Computed values

crystal, space group, functional, result
MgPTe3, C2/m, r2SCAN+rVV10, volume 30.5 Å³/atom
TiPtAuZn, "F-43m, no. 216", DFT-r2SCAN, calculated fundamental gap including spin–orbit effects 0.00 eV